Calculated properties

* Rb2MoS3 (space group P-1): r²SCAN+rVV10 formation energy -1.14 eV per atom
* MgRh2Sn4 (space group R-3m): r²SCAN formation energy -0.38 eV per atom
* LiTl2CeBr6 (space group P21/c): r²SCAN+U formation energy -1.64 eV per atom
* KNaAmF6 (space group P-1): r²SCAN formation energy -3.37 eV per atom